Relaxed structures from a DFT study of interstitial C near the interface of Al2O3 on 4H-SiC(0001)

They can include metastable forms and reference structures, such as a clean host or a free molecule. Learned potentials proposed many of the starting structures, and made any amorphous part.

A periodic cell (Al50C76H4O81Si75, charge -1, net moment 1 μB), relaxed in r2SCAN:
286
Lattice="11.0974 0 0 -0.4268 11.0892 0 0.2194 0.2714 24.2736" pbc="T T T"
C 8.168 0.762 0.089
C 4.287 4.409 0.081
C 0.086 0.06 0.151
C 7.296 3.706 0.226
C 6.494 6.625 0.201
C 0.431 8.195 0.182
C 8.67 8.892 0.241
C 5.587 9.585 0.193
C 5.179 1.475 0.289
C 2.277 2.284 0.263
C 10.292 3.054 0.256
C 1.269 5.172 0.267
C 3.432 7.481 0.26
C 2.58 10.431 0.286
C 9.448 5.955 0.406
Si 4.744 6.149 0.719
Si 6.481 0.228 0.785
Si 0.462 1.829 0.787
Si 8.594 2.49 0.787
Si 5.588 3.237 0.804
Si 1.69 6.97 0.79
Si 6.891 8.365 0.783
Si 9.007 10.66 0.778
Si 2.645 4.021 0.893
Si 7.728 5.415 0.886
Si 3.916 9.171 0.895
Si 0.878 9.862 0.863
Si 3.507 1.024 0.954
Si 10.687 4.706 1.001
Si 9.909 7.67 0.955
C 6.467 0.27 2.712
C 0.507 1.764 2.709
C 8.589 2.489 2.722
C 5.591 3.24 2.727
C 4.736 6.193 2.678
C 1.743 6.929 2.724
C 6.906 8.408 2.707
C 9.036 10.648 2.701
C 3.477 1.027 2.807
C 2.616 3.992 2.771
C 10.719 4.719 2.848
C 7.729 5.442 2.779
C 9.876 7.68 2.82
C 3.887 9.175 2.771
C 0.9 9.9 2.756
Si 5.182 7.916 3.343
Si 7.321 10.139 3.348
Si 1.761 0.53 3.389
Si 9.874 1.279 3.354
Si 6.882 2.003 3.352
Si 3.905 2.762 3.402
Si 0.913 3.485 3.404
Si 8.998 4.208 3.41
Si 6.013 4.966 3.368
Si 3.042 5.724 3.368
Si 0.058 6.449 3.43
Si 8.159 7.174 3.394
Si 2.179 8.657 3.378
Si 10.293 9.414 3.393
Si 4.343 10.882 3.4
C 1.758 0.533 5.286
C 9.872 1.28 5.269
C 6.875 2.009 5.269
C 3.895 2.758 5.297
C 0.913 3.485 5.298
C 9.006 4.224 5.305
C 6.016 4.973 5.278
C 3.04 5.717 5.28
C 0.056 6.452 5.316
C 8.155 7.187 5.294
C 5.175 7.923 5.263
C 2.183 8.662 5.284
C 10.292 9.417 5.288
C 7.312 10.143 5.262
C 4.325 10.884 5.293
Si 6.458 0.284 5.908
Si 3.466 1.029 5.914
Si 0.48 1.763 5.915
Si 8.577 2.502 5.913
Si 5.605 3.25 5.913
Si 2.618 3.992 5.92
Si 10.721 4.721 5.924
Si 7.725 5.463 5.918
Si 4.746 6.205 5.916
Si 1.763 6.941 5.929
Si 9.864 7.689 5.917
Si 6.876 8.422 5.912
Si 3.896 9.156 5.912
Si 0.905 9.896 5.913
Si 9.012 10.646 5.905
C 6.445 0.284 7.803
C 3.462 1.033 7.804
C 0.479 1.766 7.804
C 8.568 2.506 7.812
C 5.605 3.257 7.809
C 2.616 3.993 7.816
C 10.721 4.725 7.814
C 7.732 5.471 7.808
C 4.745 6.209 7.819
C 1.763 6.939 7.822
C 9.863 7.695 7.8
C 6.869 8.428 7.812
C 3.889 9.162 7.815
C 0.907 9.892 7.803
C 9.006 10.65 7.797
Si 8.139 0.776 8.443
Si 5.174 1.531 8.433
Si 2.189 2.269 8.441
Si 10.283 2.994 8.425
Si 9.439 5.975 8.441
Si 0.475 8.165 8.446
Si 8.578 8.925 8.441
Si 2.607 10.399 8.448
Si 10.722 11.123 8.428
Si 7.302 3.763 8.466
Si 4.326 4.481 8.459
Si 1.332 5.215 8.46
Si 6.457 6.697 8.461
Si 3.466 7.442 8.465
Si 5.591 9.655 8.472
C 8.116 0.775 10.348
C 5.165 1.544 10.308
C 10.269 2.986 10.306
C 9.454 5.995 10.318
C 0.481 8.156 10.342
C 8.574 8.938 10.326
C 10.724 11.114 10.317
C 2.188 2.28 10.354
C 7.304 3.784 10.395
C 4.323 4.477 10.37
C 1.329 5.204 10.372
C 6.465 6.697 10.356
C 3.457 7.445 10.372
C 5.578 9.656 10.397
C 2.599 10.412 10.353
Si 3.47 1.053 10.948
Si 0.467 1.761 10.899
Si 8.557 2.501 10.892
Si 10.691 4.723 10.945
Si 9.001 10.657 10.932
Si 6.395 0.303 11.008
Si 5.599 3.245 11.006
Si 2.617 3.998 10.981
Si 7.787 5.53 11.045
Si 4.76 6.214 10.967
Si 1.751 6.92 10.985
Si 9.859 7.718 10.968
Si 6.874 8.42 11.008
Si 3.866 9.173 11.005
Si 0.899 9.875 10.954
H 0.472 1.731 12.377
O 10.583 4.651 12.531
H 4.731 6.192 12.461
O 6.181 0.416 12.646
O 3.561 1.126 12.611
O 8.463 2.444 12.555
O 9.765 7.901 12.623
O 6.93 8.288 12.605
O 0.863 9.673 12.601
O 9.116 10.758 12.572
O 5.582 3.125 12.673
O 2.723 4.014 12.667
O 8.032 5.686 12.682
O 1.836 6.893 12.651
O 3.714 9.298 12.658
Al 8.145 7.464 13.571
Al 4.239 10.958 13.595
Al 6.941 2.352 13.673
Al 9.317 4.175 13.659
Al 2.044 8.553 13.684
Al 10.23 9.47 13.716
Al 9.584 1.071 13.791
Al 3.67 2.722 13.76
Al 2.554 5.446 13.953
O 10.276 2.676 14.204
O 10.553 11.184 14.446
O 7.947 1.037 14.603
O 7.706 3.774 14.579
O 8.747 8.927 14.626
O 2.704 10.258 14.632
O 4.819 1.696 14.744
O 2.081 1.902 14.688
O 2.908 7.11 14.742
O 3.815 4.303 14.847
O 0.492 8.797 14.83
O 1.207 4.648 14.944
Al 1.159 11.241 14.941
Al 0.683 2.918 15.046
O 9.708 5.305 15.056
O 5.221 10.308 15.104
O 7.579 6.869 15.225
Al 7.826 5.17 15.703
Al 6.635 11.188 15.771
Al 0.091 5.565 15.966
Al 3.867 9.628 16.07
Al 8.154 8.407 16.226
Al 4.652 1.483 16.505
Al 4.347 4.388 16.535
Al 2.868 7.183 16.506
O 1.008 6.892 16.648
Al 0.398 8.567 16.633
O 11.129 2.476 16.671
O 6.167 4.406 16.677
O 0.808 11.106 16.726
O 6.383 1.441 16.849
O 2.303 8.922 16.799
O 4.521 8 16.881
O 7.369 10.033 16.894
O 9.732 8.488 17.13
O 3.531 11.09 17.076
O 8.74 4.993 17.297
O 3.196 5.569 17.325
O 4.018 2.849 17.485
Al 6.945 3.007 17.563
O 0.221 4.821 17.641
Al 10.012 3.594 17.683
O 7.307 7.422 17.723
Al 0.324 1.147 17.81
O 8.599 2.511 17.9
Al 2.003 10.433 17.86
Al 5.641 7.749 18.244
Al 1.755 5.301 18.447
Al 8.617 6.402 18.394
O 0.608 9.12 18.562
O 9.76 11.228 18.616
Al 7.122 10.27 18.677
O 5.57 9.442 18.933
O 1.921 1.101 18.957
Al 9.925 8.98 18.976
O 10.629 2.599 19.152
O 6.395 3.447 19.229
Al 9.12 1.434 19.325
Al 3.522 2.485 19.314
O 2.764 9.975 19.322
O 2.191 3.743 19.354
O 9.87 7.16 19.366
O 7.405 0.792 19.478
O 4.758 1.119 19.524
O 5.39 6.412 19.531
O 1.702 6.635 19.637
O 8.199 9.244 19.565
O 8.197 5.421 19.794
Al 1.846 8.473 19.825
Al 4.354 10.434 19.763
Al 6.518 5.065 19.966
Al 6.053 2.067 20.331
Al 0.743 3.198 20.27
C 1.597 0.953 20.364
O 3.455 8.199 20.614
O 0.18 4.801 20.782
O 4.468 3.112 20.924
Al 9.629 6.119 20.916
O 10.166 9.541 20.909
O 9.483 1.083 21.125
Al 4.43 6.91 21.065
Al 10.573 11.254 21.144
Al 1.411 5.992 21.411
Al 8.478 9.053 21.376
O 1.395 9.115 21.487
O 4.537 10.318 21.518
O 3.317 5.592 21.604
O 8.359 7.271 21.672
O 7.139 2.278 21.797
O 6.462 5.095 21.79
O 11.028 6.997 21.811
O 5.791 7.823 21.847
O 0.667 2.63 21.932
O 7.251 10.267 21.939
O 9.215 4.561 22.098
Al 3.025 9.4 22.069
Al 8.196 0.863 22.347
Al 2.016 1.293 22.309
Al 3.947 4.08 22.398
Al 7.634 3.889 22.546
Al 6.952 6.718 22.543
Al -0.013 8.633 22.499
Al 5.743 9.52 22.514
Al 10.853 3.978 22.663
O 0.518 0.268 22.903
O 2.931 2.651 23.077
O 1.192 5.131 23.102
O 3.587 8.092 23.116
O 9.339 9.161 23.095
O 2.648 10.936 23.074
H 5.308 1.709 23.47
H 9.732 6.259 23.593

A periodic cell (Al50C76H4O81Si75), relaxed in r2SCAN:
286
Lattice="11.0974 0 0 -0.4268 11.0892 0 0.2194 0.2714 24.2736" pbc="T T T"
C 8.193 0.818 0.147
C 10.338 3.087 0.218
C 7.327 3.763 0.221
C 4.288 4.444 0.173
C 0.456 8.201 0.225
C 5.586 9.634 0.188
C 0.067 0.087 0.262
C 5.185 1.523 0.31
C 6.484 6.659 0.257
C 3.424 7.52 0.275
C 8.699 8.918 0.284
C 2.597 10.484 0.278
C 2.222 2.34 0.363
C 1.302 5.243 0.385
C 9.467 5.983 0.435
Si 6.496 0.273 0.801
Si 8.616 2.534 0.798
Si 5.618 3.277 0.834
Si 4.738 6.194 0.765
Si 6.893 8.406 0.793
Si 0.467 1.839 0.863
Si 7.737 5.456 0.915
Si 1.715 7.013 0.885
Si 3.928 9.211 0.895
Si 0.882 9.902 0.874
Si 9.011 10.696 0.855
Si 3.501 1.079 0.971
Si 2.646 4.056 0.995
Si 9.927 7.696 1.001
Si 10.713 4.742 1.053
C 6.473 0.297 2.723
C 8.606 2.525 2.731
C 5.606 3.268 2.745
C 4.733 6.223 2.706
C 6.91 8.438 2.714
C 3.476 1.057 2.817
C 0.495 1.797 2.765
C 2.622 4.02 2.842
C 7.737 5.47 2.797
C 1.752 6.962 2.785
C 9.887 7.701 2.85
C 3.89 9.2 2.771
C 0.917 9.923 2.768
C 9.029 10.667 2.754
C 10.721 4.736 2.884
Si 1.759 0.554 3.406
Si 9.873 1.301 3.388
Si 6.896 2.027 3.36
Si 3.917 2.785 3.427
Si 9 4.232 3.435
Si 6.02 4.992 3.383
Si 3.048 5.752 3.415
Si 8.162 7.201 3.407
Si 5.186 7.944 3.351
Si 2.188 8.687 3.405
Si 10.302 9.438 3.413
Si 7.319 10.161 3.37
Si 4.347 10.907 3.402
Si 0.914 3.504 3.452
Si 0.063 6.471 3.463
C 1.76 0.545 5.297
C 9.871 1.293 5.291
C 6.883 2.022 5.27
C 3.903 2.768 5.311
C 0.913 3.499 5.33
C 9.008 4.236 5.321
C 6.02 4.986 5.283
C 3.043 5.73 5.307
C 0.055 6.46 5.336
C 8.157 7.2 5.298
C 5.176 7.937 5.263
C 2.186 8.676 5.296
C 10.298 9.428 5.3
C 7.31 10.153 5.271
C 4.326 10.897 5.29
Si 6.46 0.295 5.902
Si 3.47 1.038 5.915
Si 0.482 1.773 5.928
Si 8.58 2.513 5.922
Si 5.613 3.259 5.914
Si 2.622 4 5.934
Si 10.72 4.731 5.942
Si 7.727 5.475 5.922
Si 4.751 6.216 5.916
Si 1.762 6.952 5.937
Si 9.864 7.699 5.922
Si 6.878 8.431 5.906
Si 3.896 9.167 5.906
Si 0.908 9.906 5.919
Si 9.011 10.654 5.909
C 6.446 0.284 7.788
C 3.465 1.032 7.799
C 0.483 1.765 7.811
C 8.572 2.507 7.812
C 5.612 3.255 7.804
C 2.619 3.988 7.822
C 10.717 4.724 7.825
C 7.732 5.473 7.807
C 4.748 6.205 7.804
C 1.754 6.933 7.819
C 9.86 7.693 7.799
C 6.87 8.423 7.793
C 3.884 9.158 7.798
C 0.906 9.889 7.802
C 9.005 10.647 7.795
Si 8.14 0.778 8.428
Si 5.177 1.526 8.417
Si 2.194 2.261 8.442
Si 10.284 2.989 8.43
Si 4.33 4.478 8.443
Si 9.437 5.974 8.441
Si 6.453 6.698 8.443
Si 3.46 7.427 8.431
Si 0.468 8.16 8.44
Si 8.573 8.918 8.427
Si 5.591 9.645 8.429
Si 2.606 10.399 8.429
Si 10.723 11.12 8.415
Si 7.309 3.761 8.456
Si 1.33 5.205 8.458
C 8.116 0.767 10.327
C 5.175 1.527 10.29
C 10.272 2.971 10.309
C 4.331 4.46 10.345
C 9.445 5.984 10.317
C 6.452 6.691 10.331
C 3.441 7.405 10.318
C 0.466 8.137 10.338
C 8.56 8.921 10.312
C 5.565 9.627 10.325
C 2.597 10.401 10.329
C 10.724 11.101 10.293
C 2.2 2.257 10.358
C 7.314 3.775 10.379
C 1.325 5.176 10.365
Si 6.399 0.259 10.941
Si 3.49 1.036 10.942
Si 0.472 1.742 10.886
Si 8.56 2.49 10.898
Si 10.683 4.71 10.939
Si 4.751 6.198 10.936
Si 3.851 9.121 10.898
Si 0.894 9.861 10.922
Si 8.999 10.642 10.877
Si 5.618 3.232 10.954
Si 2.629 3.977 10.964
Si 7.765 5.523 11.014
Si 1.742 6.892 10.954
Si 9.84 7.704 10.962
Si 6.848 8.414 10.97
H 0.485 1.685 12.362
H 4.713 6.19 12.43
O 10.554 4.666 12.522
O 3.687 9.162 12.539
O 9.111 10.725 12.513
O 6.186 0.222 12.57
O 3.651 1.086 12.623
O 8.491 2.441 12.563
O 5.611 3.111 12.623
O 2.792 3.979 12.642
O 7.932 5.723 12.643
O 1.823 6.845 12.614
O 9.692 7.895 12.635
O 6.861 8.322 12.588
O 0.844 9.655 12.565
Al 4.2 10.708 13.38
Al 8.063 7.38 13.483
Al 3.988 2.798 13.641
Al 1.989 8.451 13.646
Al 10.209 9.457 13.63
Al 9.633 1.067 13.699
Al 9.397 4.053 13.683
Al 6.93 2.31 13.806
Al 2.615 5.407 13.918
O 10.39 2.61 14.148
O 10.558 11.129 14.355
O 7.988 0.888 14.47
O 8.461 9.126 14.517
O 2.69 10.13 14.515
O 7.789 3.733 14.598
O 5.245 1.886 14.689
O 3.98 4.355 14.737
O 2.924 7.077 14.69
O 0.419 8.66 14.721
O 2.135 1.787 14.751
O 5.208 10.117 14.787
Al 7.016 10.325 14.765
Al 1.183 11.156 14.809
O 1.308 4.595 14.937
Al 0.775 2.865 15.044
O 9.807 5.178 15.065
O 7.749 6.837 15.202
Al 8.001 5.116 15.743
Al 3.938 9.539 15.942
Al 0.183 5.525 15.969
Al 8.157 8.376 16.226
Al 4.968 1.371 16.332
Al 4.514 4.391 16.418
Al 2.918 7.148 16.459
O 7.166 9.904 16.49
O 0.693 10.726 16.535
O 11.08 2.439 16.63
O 1.064 6.893 16.621
Al 0.448 8.61 16.551
O 6.317 4.371 16.745
O 4.602 7.942 16.756
O 2.392 8.889 16.765
O 3.616 11.074 16.85
O 9.773 8.446 16.998
O 4.165 2.774 17.141
O 6.482 1.309 17.199
O 8.929 5.107 17.334
O 3.312 5.522 17.253
Al 0.369 0.983 17.528
O 0.389 4.75 17.617
O 7.342 7.491 17.713
Al 2.073 10.481 17.728
Al 6.914 2.975 17.788
Al 10.107 3.606 17.758
Al 6.773 10.838 18.04
O 8.611 2.657 18.05
Al 5.678 7.929 18.177
O 1.995 1.13 18.274
Al 1.917 5.215 18.395
Al 8.662 6.497 18.377
O 0.618 9.057 18.527
O 10.269 0.281 18.586
Al 3.348 2.196 18.594
O 5.416 9.692 18.613
Al 9.956 9.117 18.884
C 8.058 9.629 19.027
O 2.409 3.605 19.2
O 10.655 2.746 19.276
O 2.71 10.03 19.291
Al 9.197 1.513 19.413
O 6.17 3.558 19.386
O 9.793 7.32 19.434
O 4.611 1.24 19.497
O 5.396 6.589 19.526
O 7.349 1.023 19.611
O 1.72 6.475 19.664
Al 4.31 10.529 19.668
O 8.143 5.564 19.793
Al 1.783 8.481 19.796
Al 6.473 5.208 19.968
Al 1.044 2.893 20.132
O 7.49 9.16 20.084
Al 6.005 2.089 20.451
O 3.343 8.176 20.636
Al 9.453 6.327 20.945
O 10.079 9.722 20.86
O 1.549 1.388 21.006
Al 4.435 6.963 21.067
O 9.657 1.214 21.211
O 0.741 4.225 21.21
Al 11.169 0.246 21.434
Al 1.555 5.853 21.421
O 4.531 10.339 21.421
O 1.322 9.222 21.485
O 4.458 2.593 21.61
O 3.459 5.512 21.594
Al 8.52 9.159 21.583
O -0.024 6.888 21.719
O 7.237 2.402 21.85
O 6.452 5.183 21.804
O 8.33 7.358 21.856
O 5.72 7.91 21.925
O 9.295 4.717 22.014
Al 3.01 9.375 22.045
Al 3.015 1.477 22.101
O 7.341 10.422 22.143
Al 8.311 1.014 22.404
Al 7.693 4.006 22.529
Al 5.785 9.658 22.484
Al 3.971 4.094 22.605
Al 6.869 6.794 22.616
Al 0.056 8.52 22.566
Al 10.882 4.227 22.735
O 2.777 10.995 23.027
O 0.391 0.338 23.106
O 3.448 8.051 23.125
O 2.615 2.844 23.163
O 1.25 5.299 23.229
O 9.447 9.156 23.155
H 5.383 1.788 23.489
H 9.724 6.301 23.621

A periodic cell (Al50C76H4O81Si75, charge +1, net moment 1 μB), relaxed in r2SCAN:
286
Lattice="11.0974 0 0 -0.4268 11.0892 0 0.2194 0.2714 24.2736" pbc="T T T"
C 8.18 0.768 0.114
C 0.071 0.064 0.198
C 10.335 3.059 0.192
C 7.314 3.719 0.198
C 4.298 4.429 0.17
C 6.484 6.638 0.221
C 0.43 8.175 0.19
C 5.574 9.607 0.2
C 5.178 1.48 0.317
C 2.268 2.296 0.312
C 3.431 7.5 0.294
C 8.669 8.887 0.259
C 1.303 5.205 0.367
C 9.462 5.95 0.416
C 2.607 10.427 0.391
Si 6.498 0.23 0.821
Si 0.49 1.815 0.809
Si 8.615 2.495 0.775
Si 5.615 3.253 0.844
Si 4.749 6.168 0.778
Si 6.889 8.374 0.803
Si 9.007 10.651 0.841
Si 7.732 5.421 0.895
Si 1.704 6.986 0.867
Si 0.871 9.851 0.888
Si 3.496 1.041 1.035
Si 2.659 4.021 0.975
Si 10.713 4.709 1.042
Si 9.912 7.668 0.984
Si 3.94 9.165 0.975
C 6.476 0.274 2.731
C 0.509 1.776 2.728
C 8.607 2.499 2.71
C 5.609 3.245 2.747
C 4.741 6.204 2.712
C 6.908 8.414 2.72
C 9.034 10.645 2.738
C 2.627 3.996 2.827
C 7.735 5.448 2.781
C 1.752 6.944 2.772
C 9.884 7.681 2.836
C 3.902 9.171 2.822
C 0.908 9.9 2.773
C 3.489 1.039 2.857
C 10.723 4.715 2.871
Si 1.759 0.535 3.415
Si 9.883 1.282 3.371
Si 6.903 2.006 3.365
Si 3.922 2.772 3.445
Si 0.919 3.482 3.441
Si 9.002 4.21 3.425
Si 6.026 4.972 3.39
Si 3.05 5.732 3.413
Si 8.165 7.178 3.409
Si 5.197 7.916 3.387
Si 2.187 8.664 3.423
Si 10.3 9.413 3.421
Si 7.326 10.137 3.379
Si 4.357 10.885 3.438
Si 0.063 6.451 3.458
C 1.762 0.536 5.301
C 9.879 1.283 5.277
C 6.889 2.012 5.271
C 3.909 2.763 5.32
C 0.917 3.487 5.319
C 9.011 4.226 5.31
C 6.026 4.977 5.286
C 3.048 5.722 5.305
C 0.061 6.451 5.331
C 8.163 7.19 5.298
C 5.185 7.925 5.285
C 2.19 8.668 5.309
C 10.301 9.418 5.303
C 7.318 10.143 5.276
C 4.335 10.888 5.313
Si 6.469 0.288 5.92
Si 3.473 1.032 5.93
Si 0.484 1.766 5.933
Si 8.588 2.504 5.923
Si 5.62 3.253 5.924
Si 2.623 3.994 5.939
Si 10.724 4.721 5.941
Si 7.734 5.467 5.927
Si 4.755 6.209 5.932
Si 1.767 6.945 5.949
Si 9.87 7.691 5.931
Si 6.886 8.423 5.927
Si 3.903 9.159 5.933
Si 0.911 9.901 5.936
Si 9.019 10.649 5.918
C 6.456 0.285 7.8
C 3.47 1.033 7.808
C 0.486 1.765 7.814
C 8.581 2.507 7.811
C 5.619 3.258 7.807
C 2.621 3.991 7.82
C 10.724 4.723 7.821
C 7.742 5.475 7.806
C 4.755 6.211 7.817
C 1.766 6.938 7.828
C 9.871 7.695 7.805
C 6.88 8.425 7.811
C 3.896 9.162 7.822
C 0.915 9.894 7.815
C 9.015 10.65 7.8
Si 8.148 0.78 8.442
Si 5.183 1.53 8.427
Si 2.196 2.266 8.448
Si 10.29 2.992 8.439
Si 4.332 4.485 8.445
Si 9.445 5.976 8.448
Si 8.584 8.924 8.444
Si 10.728 11.124 8.439
Si 7.319 3.767 8.46
Si 1.334 5.214 8.461
Si 6.465 6.698 8.462
Si 3.471 7.439 8.462
Si 0.479 8.168 8.455
Si 5.603 9.653 8.465
Si 2.615 10.402 8.456
C 8.124 0.775 10.334
C 5.179 1.544 10.294
C 10.275 2.98 10.318
C 4.33 4.481 10.336
C 9.46 5.994 10.317
C 6.469 6.695 10.347
C 0.486 8.156 10.346
C 8.577 8.932 10.318
C 10.731 11.111 10.32
C 2.2 2.272 10.353
C 7.325 3.789 10.374
C 1.33 5.198 10.36
C 3.46 7.435 10.358
C 5.589 9.65 10.368
C 2.612 10.415 10.356
Si 0.479 1.756 10.908
Si 8.56 2.495 10.902
Si 5.622 3.259 10.927
Si 2.624 3.995 10.946
Si 10.694 4.719 10.948
Si 9.001 10.65 10.916
Si 6.41 0.291 10.982
Si 3.49 1.058 10.956
Si 7.791 5.533 11.042
Si 4.767 6.21 10.956
Si 1.754 6.911 10.968
Si 9.861 7.715 10.966
Si 6.878 8.417 11.002
Si 3.881 9.158 10.965
Si 0.909 9.875 10.954
H 0.505 1.716 12.384
H 4.733 6.18 12.447
O 10.586 4.664 12.531
O 9.074 10.737 12.549
O 6.183 0.359 12.611
O 3.624 1.149 12.629
O 8.44 2.433 12.561
O 5.599 3.192 12.595
O 2.759 4.015 12.623
O 1.829 6.863 12.631
O 9.747 7.897 12.616
O 6.911 8.289 12.599
O 3.757 9.256 12.614
O 0.883 9.679 12.598
O 8.012 5.699 12.672
Al 4.248 10.836 13.473
Al 3.988 2.905 13.562
Al 8.117 7.441 13.561
Al 6.895 2.358 13.743
Al 9.346 4.131 13.664
Al 1.997 8.494 13.677
Al 10.173 9.442 13.693
Al 9.563 1.063 13.754
Al 2.545 5.448 13.912
O 10.316 2.643 14.157
O 10.503 11.142 14.396
O 7.955 1.034 14.604
O 5.115 1.949 14.627
O 7.725 3.774 14.576
O 8.703 8.922 14.617
O 2.697 10.171 14.581
O 3.915 4.413 14.709
O 2.879 7.114 14.717
O 0.452 8.723 14.768
O 2.054 1.746 14.855
O 1.253 4.596 14.95
Al 1.116 11.123 14.85
O 9.739 5.27 15.047
Al 0.707 2.849 15.056
O 5.148 10.449 15.111
O 7.591 6.846 15.229
Al 7.881 5.155 15.701
Al 6.659 11.193 15.768
Al 0.121 5.539 15.954
Al 3.812 9.649 16.046
Al 4.7 1.427 16.247
Al 8.137 8.397 16.215
Al 4.411 4.432 16.394
Al 2.858 7.203 16.471
Al 0.374 8.624 16.587
O 0.597 10.713 16.593
O 10.996 2.421 16.652
O 6.2 4.416 16.689
O 0.997 6.897 16.662
O 4.527 8.057 16.829
O 2.294 8.91 16.811
O 6.361 1.397 16.87
O 7.348 10.025 16.888
O 3.437 11.158 16.992
O 4.012 2.821 17.13
O 9.704 8.464 17.143
O 3.255 5.584 17.243
O 8.8 5.045 17.295
Al 0.215 0.938 17.53
Al 6.844 2.984 17.604
O 0.28 4.756 17.615
Al 9.978 3.598 17.703
O 7.28 7.455 17.713
Al 1.918 10.454 17.83
O 8.504 2.58 17.958
Al 5.625 7.827 18.204
Al 1.829 5.275 18.343
Al 8.6 6.442 18.348
O 1.818 1.111 18.428
O 9.633 11.288 18.528
Al 3.258 2.187 18.602
O 0.57 9.093 18.622
Al 7.128 10.34 18.665
O 5.547 9.522 18.924
Al 9.891 8.976 18.976
O 2.328 3.654 19.134
O 10.475 2.787 19.27
O 6.2 3.499 19.28
O 2.744 9.961 19.271
O 4.648 1.257 19.422
Al 9.13 1.512 19.366
O 9.822 7.173 19.386
O 7.354 0.846 19.532
O 5.35 6.497 19.511
O 8.17 9.291 19.578
O 1.719 6.508 19.671
Al 4.301 10.545 19.659
O 8.114 5.493 19.768
Al 1.8 8.461 19.827
Al 6.45 5.131 19.93
Al 0.915 3.006 20.028
Al 6.058 2.068 20.348
C 1.391 1.205 20.736
O 3.386 8.198 20.673
Al 9.431 6.251 20.906
O 10.139 9.493 20.944
O 2.573 0.857 21.046
Al 4.428 6.928 21.043
O 9.551 1.054 21.15
O 0.657 4.279 21.17
Al 1.531 5.851 21.416
Al 8.428 9.123 21.383
Al 10.582 11.16 21.392
O 1.337 9.113 21.524
O 4.469 10.499 21.476
O 4.743 2.651 21.621
O 3.45 5.493 21.59
O 7.311 2.353 21.745
O 11.019 6.821 21.74
O 8.262 7.351 21.692
O 6.42 5.147 21.78
O 5.729 7.913 21.851
O 9.247 4.699 22.015
O 7.225 10.341 21.96
Al 2.976 9.357 22.084
Al 3.709 1.316 22.29
Al 8.259 0.921 22.365
Al 7.666 3.957 22.498
Al -0.049 8.495 22.495
Al 5.706 9.617 22.504
Al 4.044 4.093 22.581
Al 6.861 6.78 22.565
Al 10.847 4.242 22.721
O 0.326 0.317 23.053
O 2.835 2.684 23.13
O 9.321 9.116 23.117
O 1.276 5.232 23.216
O 3.548 8.074 23.153
O 2.875 10.874 23.212
H 5.492 1.795 23.497
H 9.722 6.279 23.602
